First-principles data

Q: What does SevenNet-l3i5 (machine-learned potential) give for rhombohedral Nb3Ta3PtAl [R3, No. 146]?
A: The average volume per atom is 17.6 Å³ per atom.

Task: estimate the PBE result for tetragonal Ta3VS10 [P4mm, No. 99] (at p = 4 GPa).
Answer: unit-cell parameter a 6.395 Å, c 10.51 Å, density 3.535 g/cc, average nearest-neighbour interatomic distance 2.241 Å, smallest first-neighbour distance of tantalum 2.197 Å and maximum first-shell Ta–neighbour separation r_max 2.334 Å